Simulation summary

gas-phase abstraction Ti(CH3)2Cp2 + CH3 → Ti(CH2)(CH3)Cp2 + CH4 / PBE0-D3(BJ)//ωB97X-D3(BJ) (remark: the same calculation in ωB97M-V missed its lab check on activation energies) / enthalpy of activation at 298 K (doublet pathway, from separated reactants): 24.9 kJ mol⁻¹
a-InGaZnO4 (cooling rate 270 K/ps), O atom (neighbours Ga at 1.90 Å (which has 5 O), Ga at 2.04 Å (5 O), In at 2.12 Å (6 O), In at 2.30 Å (6 O)), undefected host, quenched structure no. 7, broadening width 1 eV, energies corrected to reproduce the experimental peak in ZnO / r2SCAN with half a core hole (remark: not checked against measurements; a learned potential made the glass) / X-ray absorption cross-section σ at O K-edge peak 1 of 3: 1.09 Mb / O K-edge XAS peak cross-section (peak 2 of 3): 0.75 Mb / O K-edge XANES peak cross-section (peak 3 of 3): 0.89 Mb
2-atom Mg cluster adsorbed on H-passivated Si(100)-2×1, one H bonded to every dimer atom, lowest-energy structure found, unreacted with the surface / HSE06+D3(BJ)//r2SCAN+rVV10 (remark: the same calculation in r2SCAN+rVV10 missed its lab check) / per-atom atomization energy of the supported cluster, to free atoms and the bare surface: 0.58 eV
dissociation of adsorbed SiHF2 into adsorbed SiHF and F on the Si/Ti-terminated Ti5Si3(0001) surface / RPBE//rev-vdW-DF2 (remark: the program warned about an electronic state; the barrier may be too low, as DFT didn't follow the whole path) / ETS − EIS, with the adsorbed reactant as initial state: 0.40 eV
a-InGaZnO (In:Ga:Zn = 2:3:1), O atom (bonded to 2 In and 2 Ga at 1.89 to 2.52 Å), non-defective cell, melt-quench realization 8 / LAK on r2SCAN geometries (remark: such values missed their lab check; a learned potential made the glass) / ¹⁷O quadrupolar coupling constant C_Q: 3.35 MHz
α-Al2O3, Ca_Al–Ga_Al complex, charge 0, spin 1/2, about C1 symmetry, nucleus: O with 2 Al at 1.87 to 1.93 Å, 1 Ga at 1.93 Å and 1 Ca at 2.15 Å, 2.18 Å from the atom with the most spin / HSE06 hybrid DFT / p contribution to the site's PAW-sphere spin magnetisation: 0.315 electrons
gaseous Sb(SiMe3)Cl2, name: dichloro(trimethylsilyl)antimony / CCSD(T)//ωB97X-D3(BJ) (remark: not checked against measurements) / first vertical ionization energy: 8.59 eV / adiabatic ionization potential: 8.14 eV / vertical EA: 0.29 eV / adiabatic electron affinity (AEA): 1.75 eV / vertical electron detachment energy of the anion: 3.43 eV
the reaction Ni(iPr-dad)2(g) + 42/5 chd(g) → Ni(s) + 42/5 C6H6(g) + 6 C2H4(g) + 4 HCN(g) + 52/5 H2(g), chd: 1,3-cyclohexadiene, iPr-dad: 1,4-diisopropyl-1,4-diazabutadiene / RPBE//rev-vdW-DF2 (remark: this method missed its lab check, putting depositions too far uphill) / ZPE-uncorrected reaction energy (electronic energies only): 5.65 eV / Gibbs reaction energy at 200 °C, all gases at 1 bar each: -10.25 eV / Gibbs reaction energy at 300 °C, all gases at 1 bar each: -12.95 eV / Gibbs reaction energy at 400 °C, all gases at 1 bar each: -15.68 eV
reaction Ru(PhEt)(chd)* → Ru(PhEt)* + chd* on Ru(0001) precovered with 0.6 PhEt per nm², 1.59 nm² cell, PhEt: ethylbenzene, chd: 1,3-cyclohexadiene / optB88-vdW//rev-vdW-DF2 (remark: the same calculation in rev-vdW-DF2 missed its lab check on clean surfaces' barriers; the barrier may be too high, as the path starts above the reactants' lowest state; further bonds break past the saddle) / ETS − EIS, with the adsorbed reactant as initial state: 3.88 eV / energy of the activated complex relative to the reactant in the gas phase: 2.26 eV
F adsorbed on clean Rh(111), coverage 16.1 nm⁻², reaction 1/2 F2(g) → F(surface), lateral cell area of 0.75 nm² / RPBE//r2SCAN+rVV10 (remark: r2SCAN+rVV10 missed its lab check; a rebuilt layer, which a real surface needn't reach; r2SCAN+rVV10's magnetism here may be an artefact) / mean energy of reaction for building up this coverage from zero: -1.84 eV / mean reaction energy between 12.1 nm⁻² and this coverage: -1.51 eV
individual Bi adatom at the Ir(111) B-step with triangular microfacets / transition-state theory on RPBE with r2SCAN+rVV10's prefactor (remark: the same calculation in r2SCAN+rVV10 missed its lab check on barriers) / terrace site-to-site jump frequency per path at 25 °C: 1.5e+08 s⁻¹ / terrace site-to-site jump frequency per path at 100 °C: 9.7e+08 s⁻¹ / terrace site-to-site jump frequency per path at 250 °C: 8e+09 s⁻¹ / terrace site-to-site jump frequency per path at 400 °C: 2.6e+10 s⁻¹
α-cristobalite SiO2(101) surface with 4.9 single silanol groups per nm², band of the antisymmetric C-H stretch of CH3 bonded to Si (6 modes per cell) at the reacting site before the step O-SiMe3* + BCl3 → O-BCl2* + SiMe3Cl (earlier: SiMe3(NMe2) binds at O-H and loses NMe2 as HNMe2), lateral cell size 1.6 nm² / rev-vdW-DF2 (remark: not checked against measurements) / IIR per cell (E ⊥ surface): 14 km/mol
amorphous phase of Hf2Si2O5N2, reaction Si-N + H2 → Si-H + H-N of one molecule with one Si-N bond, at one 1.68 Å bond picked as typical, with the attacked Si bonded to 2 O and 2 N, and the leaving N to 2 Si and 1 Hf at angles of 126° and 134° to the bond / r2SCAN+rVV10 (remark: a learned potential made the glass; the attacked bond doesn't fully break) / ZPE correction to the reaction energy (from the gas-phase molecule and pristine glass): 0.28 eV
N-doped amorphous Ga-Zn-O (one N_O, Ga:Zn = 1:5), on a fourfold-coordinated O site with Zn neighbors at 1.93, 1.95, 1.95 and 2.02 Å in the defect-free host / HSE06 (relaxed in HSE06) (remark: a learned potential made the glass; not checked against measurements, and a related check on crystals missed; one site in one model) / reaction energy for filling the oxygen vacancy with ½N2 (charge state +2 → -1, Fermi level at the CBM, negative if favorable): -1.98 eV
monoclinic ZrO2 (space group P21/c), Cl on O's site next to F on O's site, charge +1, spin 1/2, on the O site with 3 Zr at a mean 2.09 Å and the O site with 3 Zr at a mean 2.09 Å, about C1 symmetry, nucleus: O with 4 Zr at 2.17 to 2.26 Å, 2.17 Å from the atom with the most spin / r2SCAN on HSE06 geometries / eQV_zz/h at the ¹⁷O nucleus: -1.06 MHz / atomic spin population (Voronoi partitioning): 0.034 electrons
a-InGaZnO (In:Ga:Zn = 1:1:4), O atom (bonded to 1 Ga and 3 Zn at 1.86 to 2.05 Å), non-defective cell, melt-quench realization 5 / LAK on r2SCAN geometries (remark: such values missed their lab check; a learned potential made the glass) / ¹⁷O quadrupolar coupling constant C_Q: -2.32 MHz
bare Cu2O(111), intact adsorbed aniline, coverage 0.81 per nm² / r2SCAN on r2SCAN+rVV10 geometries (remark: another termination may be more stable; the surface is metastable, as it has a lower form; includes a rearrangement of the slab) / adsorbate-induced vacuum level shift relative to the adsorbate-free surface: -0.98 eV
CdTe, Ru_Cd, Δμi = 0 for all elements, relative to the elemental phases / rev-vdW-DF2 with HSE06 band edges (remark: not checked against measurements) / midgap formation energy: 3.06 eV / most stable charge state with the Fermi level at midgap: 1 e
abstraction Ga(C2H5)3(g) + Br(g) → Ga(CH3CH)(C2H5)2(g) + HBr(g) / ωB97X-D3(BJ) / bond length r(C–H) (reactant 1, reacting bond): 1.11 angstrom / Mayer bond order in reactant 1 of the C–H bond involved in the reaction: 0.92 / first reactant's Hirshfeld charge on gallium: 0.50 e / partial charge on the reacting carbon atom of the first reactant (Hirshfeld): -0.23 e
amorphous In-Zn mixed oxide with a molar In-to-Zn ratio of 5:1, O atom (bonded to 4 In; 3.84 Å from the defect) at an O vacancy with one H 4.1 Å away (charge +1; as H on metal; the missing O was bonded to 4 In; the metals nearest to the vacant site are In at 2.2 Å, In at 2.3 Å, In at 2.5 Å, In at 2.7 Å and Zn at 2.9 Å) / r2SCAN meta-GGA (remark: such values missed their lab check; a learned potential made the glass) / ¹⁷O quadrupolar coupling constant C_Q: 2.30 MHz / asymmetry ηQ of the quadrupole coupling tensor: 0.55
CH2CCHC adsorbed on the Al/Ru-terminated RuAl(110) surface / RPBE//rev-vdW-DF2 (remark: the same calculation in rev-vdW-DF2 missed its lab check) / reaction energy of formation from gaseous CH4 and gaseous H2: 5.57 eV
Pca2_1 HfO2 (011) slab in vacuum (6 cation layers), P along [001], double-sided H2O adsorption (3 per face) with 1 H⁺ removed at P+ and re-adsorbed at P−, all per 37 Å² cell / r2SCAN+rVV10 (remark: not checked against measurements; the bare film is only metastable; some molecules are loosely bound and turn easily; sensitive to the arrangement of H) / ΔIP vs. bare film (bulk VBM reference, mean of both surfaces): -0.08 eV
a-InGaZnO (In:Ga:Zn = 2:1:3), O atom (of a hydroxyl; neighbours Zn at 2.06 Å (which has 4 O), In at 2.08 Å (5 O), Zn at 2.26 Å (5 O); H at 1.039 Å; 1.04 Å from the defect) at an O vacancy holding two H (charge +2; as one H on metal and a hydroxyl; the missing O was bonded to 3 In and 1 Zn; nearest metals In at 2.0 Å, Zn at 2.3 Å, In at 2.4 Å, In at 2.8 Å and Zn at 2.8 Å) / HSE06 on r2SCAN geometries (remark: such values missed their lab check; a learned potential made the glass) / ¹⁷O quadrupolar coupling constant C_Q: 3.76 MHz / asymmetry ηQ of the quadrupole coupling tensor: 0.26
atomic Cl adsorbed on Si-terminated CoSi2(111) precovered with 0.7 iPr-dad per nm², 1.49 nm² cell, iPr-dad: 1,4-diisopropyl-1,4-diazabutadiene / r2SCAN+rVV10//rev-vdW-DF2 (remark: the same calculation in rev-vdW-DF2 missed its lab check on clean surfaces; the clean surface's cell may differ in width) / ΔΔE_ads vs. clean surface (positive = weaker binding): 0.02 eV
zircon-type HfSiO4, Al_Si–Si_Hf complex, charge 0, spin 1/2, about C1 symmetry, nucleus: Si with 4 O at 1.57 to 1.64 Å, 2.77 Å from the atom with the most spin / r2SCAN on HSE06 geometries (remark: a lower, rearranged state exists) / atomic spin population (Voronoi partitioning): -0.004 electrons
unpassivated (110) face of rutile-structured SnO2, ordered monolayer of the sulfonic acid C10H5F17O3S (R-SO3H → RSO3* + H*, R = 1H,1H,2H,2H-perfluorodecyl, H* on a surface anion), 2.33 molecules per square nanometre, with 1 in the computational cell / r2SCAN+rVV10 on rev-vdW-DF2 geometries (remark: not checked against measurements; sensitive to the slab's thickness) / energy change per molecule on reaction of the gas with the uncoated surface (negative if energy is released): -4.25 eV
gas-phase dissociation CrCp(CO)2(NO) → CrCp(CO)(NO) + CO / PBE0-D3(BJ)//ωB97X-D3(BJ) (remark: not checked against measurements; the double hybrid and the other functionals disagree) / bond strength (BDE, 0 K): 1.49 eV
anatase-phase TiO2 with 2 Er substituted for Ti and 1 O atom removed in a cell of 8 formula units, space group P1, fully optimized lattice, most stable atomic arrangement found, axes referred to ideal anatase with a ≤ b / DFT (PBEsol) (remark: not checked against measurements; the anatase cell is probably only metastable) / a-axis Born effective charge averaged over the O atoms: -2.60 e / avg. O Born effective charge (BEC, bb component): -2.51 e / mean oxygen Born dynamical charge along c: -2.60 e
Si2N2O (space group Cmc21), Cr on Si's site, charge 0, spin 1, about C1 symmetry, nucleus: Si with 1 O at 1.62 Å and 3 N at 1.71 to 1.73 Å, 3.0 Å from the atom with the most spin / r2SCAN on HSE06 geometries / atomic spin population (Voronoi partitioning): 0.007 electrons
single Ni adatom at a type-A step edge (square microfacet) of Pd(111) / r2SCAN+rVV10 (remark: this method missed its lab check on metal adatoms; the slab's magnetism may be an artefact) / adatom adsorption energy at the lower step edge, referenced to the isolated atom (negative if bound): -4.567 eV
decomposition of HBr* to Br* and H* on the (10-12) surface of NbSi2, Si-terminated and precovered with 6.5 Br per nm², simulation cell of 1.53 nm² in the surface plane / optB88-vdW//rev-vdW-DF2 (remark: the same calculation in rev-vdW-DF2 missed its lab check on clean surfaces' barriers; the surface itself rearranges; the clean surface's value is doubtful) / ΔΔE_TS (covered − clean, each vs. gas phase): 0.56 eV
amorphous In-Ga mixed oxide with a molar In-to-Ga ratio of 1:2, O atom (bonded to 1 In and 2 Ga; 2.96 Å from the defect) at an O vacancy holding two H (charge +2; as one H on metal and a hydroxyl; the missing O was bonded to 2 In and 1 Ga; nearest metals Ga at 1.9 Å, In at 2.7 Å, Ga at 3.0 Å, Ga at 3.2 Å and In at 3.4 Å) / r2SCAN meta-GGA (remark: not checked against measurements; a learned potential made the glass; without the cell's charged background, about 0.2 eV higher per unit of positive charge; with the core hole its sign may differ) / ΔEB(O 1s, initial state) with respect to the pristine-film O average: 0.30 eV / initial-state O 1s core-level shift (CLS) from the same atom's binding energy in the pristine structure: 0.11 eV